First-principles data

1. Bi$_3$SbSe$_2$Te$_4$ in Pm, No. 6: PET-OMAD-S+D3(BJ) (machine-learned potential) formation energy from the elements -0.27 eV/atom